* CuRh3 (Pm-3m, #221): PBEsol polycrystalline transverse sound velocity 3.035 km/s, θ_D from the mean sound velocity 428.8 K
* ordered Sr0.5Ca0.5F2 (P4/mmm, #123): PBEsol polycrystalline transverse sound velocity 3.100 km/s, θ_D from the mean sound velocity 421.3 K; vs experiment: Sr0.5Ca0.5F2 (alloy, Fm-3m): Debye temperature = 346 K (diffraction, X-ray Debye-Waller factor)